First-principles data

SevenNet-0 (machine-learned potential) gives the (100) surface of ZrNbGa (I4/mmm) (9.6 Å film) an E_surf of 1.87 J m-2.
GGA-PBEsol gives a Ca2BiAs(110) slab (P4/mmm, no. 123) (t_film = 7.5 Å) an E_surf of 0.53 J m-2.
HSEsol gives the (010) surface of Cu2Zn3 (Fdd2) (9.2 Å film) (remark: doubtful: it includes the strain energy of another functional's geometry) an E_surf of 1.51 J m-2.
PET-MAD-S 1.6 (machine-learned potential) gives a Zr2RuZn(110) slab (P4/mmm, no. 123) (t_film = 4.6 Å) an E_surf of 1.63 J m-2.
GGA-PBEsol predicts that the (100) surface of CrPtNi3 (C2/m) (12.7 Å film) has an E_surf of 2.39 J m-2.
HSE06 hybrid DFT gives a V2PtSi2(100) slab (P4/mbm, no. 127) (t_film = 9.3 Å) (remark: doubtful: it includes the strain energy of another functional's geometry) an E_surf of 2.37 J m-2.
r2SCAN+D3(BJ) gives the (100) surface of CaAg2Zn2 (I4/mmm) (8.3 Å film) (remark: doubtful: it includes the strain energy of another functional's geometry) an E_surf of 1.12 J m-2.
HISS predicts that the (100) surface of YSc2N3 (P21/m) (16.9 Å film) (remark: doubtful: it includes the strain energy of another functional's geometry) has an E_surf of 3.31 J m-2.
HISS predicts that a LaNiGe(11-20) slab (P6_3/mmc, no. 194) (t_film = 6.2 Å) (remark: doubtful: it includes the strain energy of another functional's geometry) has an E_surf of 1.37 J m-2.
WC gives a Na5H4F(100) slab (C2/m, no. 12) (t_film = 9.7 Å) (remark: doubtful: it includes the strain energy of another functional's geometry) an E_surf of 0.72 J m-2.
MACE-MPA-0 (machine-learned potential) predicts that a Ti3Pd4In2(10-10) slab (P-3m1, no. 164) (t_film = 3.8 Å) has an E_surf of 1.34 J m-2.
r2SCAN meta-GGA predicts that an In4Bi(010) slab (C2/m, no. 12) (t_film = 9.4 Å) (remark: doubtful: it includes the strain energy of another functional's geometry) has an E_surf of 0.34 J m-2.